Crystal	Symmetry	Case	Method	Result
trigonal ordered Cd0.5Zn0.5S	#156	+2% biaxial strain in the (0001) plane	PET-MAD-S 1.6 (machine-learned potential)	strain energy 5.733 meV atom⁻¹; average in-plane stress (σ_xx + σ_yy)/2 (tensile > 0) 2.020 GPa
tetragonal K3BiNb2O9	#99	-	PBE	formation energy from the elements -2.04 eV/atom
orthorhombic NiVAs2	#31	+1.6% uniaxial strain along [100]	r2SCAN	calculated band gap E_g 0.00 eV
K2FeSi2O6	C2221	-	r2SCAN	largest atomic spin magnetic moment 3.580 μ_B